{"formula": "amorphous HfO2 with 6.7 OH per nm²", "case": "reaction SiMe3(NHSiMe3) → SiMe3* + NHSiMe3* (with one of the surface's OH pulled off it and onto the Si, so that the unit has no bond to the surface; SiMe3(NHSiMe3) = hexamethyldisilazane), 1.19 nm² cell", "xc": "optB88-vdW//r2SCAN+rVV10", "remark": "r2SCAN+rVV10 missed its lab check on barriers; one patch of a glass that a learned potential made", "activation barrier (from the adsorbed state) [eV]": 1.27, "transition-state energy (relative to the separated reactants) [eV]": 0.06}